DFT results

r2SCAN+rVV10//rev-vdW-DF2 run on conversion of adsorbed CH3CH2OH to adsorbed CH3CH2O plus adsorbed hydrogen on Ru(0001) covered beforehand by 2.9 TMM per nm², 1.02 nm² cell, tmm: trimethylenemethane (remark: the same calculation in rev-vdW-DF2 missed its lab check on clean surfaces' barriers; it binds differently on the clean surface) finished: coverage-induced shift of the transition-state energy from its clean-surface value, both relative to the gas phase = 0.52 eV
optB88-vdW//rev-vdW-DF2 run on the reaction CH3CH2OH* → CH2CH2OH* + H* on Rh(111) precovered with 2.5 Me-amd per nm², 1.57 nm² cell, Me-amd: N,N'-dimethylacetamidinate (remark: the same calculation in rev-vdW-DF2 missed its lab check on clean surfaces' barriers; it binds differently on the clean surface; the clean surface's cell may differ in width) finished: coverage-induced shift of the transition-state energy from its clean-surface value, both relative to the gas phase = 0.08 eV
optB88-vdW//rev-vdW-DF2 run on elementary step N2O* → NO* + N* on Ir(111) precovered with 1.9 cyclopentadienyl groups per nm², cell cross-section 1.61 nm^2 (remark: the same calculation in rev-vdW-DF2 missed its lab check on clean surfaces' barriers; the layer has a lower arrangement that the search missed; the barrier may be too high, as the path starts above the reactants' lowest state; counts from the reactant's rearranged layer; the top may be too high, as its layer is in a higher form than the reactant's; the clean surface's cell may differ in width) finished: coverage-induced shift of the transition-state energy from its clean-surface value, both relative to the gas phase = 0.04 eV
optB88-vdW//rev-vdW-DF2 run on reaction Mo((CH3)3CN)2(N(CH3)2)2* → Mo(CH3C(CH2)(CH3)N)((CH3)3CN)(N(CH3)2)2* + H* on Mo(321) precovered with 3.0 N(CH3)2 per nm², cell cross-section 1.67 nm^2 (remark: the same calculation in rev-vdW-DF2 missed its lab check on clean surfaces' barriers; it binds differently on the clean surface) finished: coverage-induced shift of the transition-state energy from its clean-surface value, both relative to the gas phase = 3.92 eV